crystal & space group & case & functional & computed VBM–CBM gap [eV] \\
\hline
K$_2$CdGeSe$_4$ & No. 82 & - & GW (G0W0 from r2SCAN) & 3.06 \\
BiAs$_7$O$_{12}$ & No. 1 & - & optPBE-vdW & 2.59 \\
Co$_3$Cu & No. 187 & under biaxial strain of -1.6% in the (0001) plane & LDA & 0.00 \\
TaNb2WCo8 & P3m1 & - & HSE06 & 0.00 \\
KAgHgS2 & C2/m & - & evGW@r2SCAN & 1.17 \\
Cu$_3$O$_2$ & No. 166 & - & HSE06 & 0.00 \\
Cu$_2$MnSn & No. 225 & moments at tetrahedral angles & r2SCAN & 0.00 \\
C$_{13}$H$_6$S$_{12}$ & No. 2 & pressurized to 0.5 GPa & HSE12 & 2.01 \\